Simulation summary

ordered Ga0.25Al0.25In0.5N [Pc, monoclinic] by PET-OMAD-S (machine-learned potential) → mixing enthalpy with respect to Pmn21 GaAl3N4 and Pmn21 GaIn3N4 1.419 meV/atom